Calculated properties

* wurtzite BeO with Zn on 33.3% of the cation sites, stress-free, one quasi-random Be32Zn16O48 cell: r2SCAN+rVV10 (remark: not checked against measurements) thickness-mode electromechanical coupling coefficient kt² 1.6 %